DFT results

According to rev-vdW-DF2, Ga3SbSTe5 (space group R3m) has a DOS within ~0.2 eV of EF of 0.389 states/eV per atom.